First-principles data

Calculations on trigonal Tb6MgO6Cl8 (P-3m1, #164) (temperature: 300) with Boltzmann equation in r2SCAN+rVV10 yield a Tr(κL)/3 at 300 K from DFT (r2SCAN) and the Boltzmann transport equation of 10.61 W m⁻¹ K⁻¹, a 300 K lattice thermal conductivity (LTC) in the lowest-κ direction from r2SCAN Boltzmann transport calculations of 0.53 W m⁻¹ K⁻¹, a κL,max/κL,min (r2SCAN+vdW, 300 K) of 29.6 and a mean phonon Γ/ω (r2SCAN+vdW, 300 K) of 1.4 %.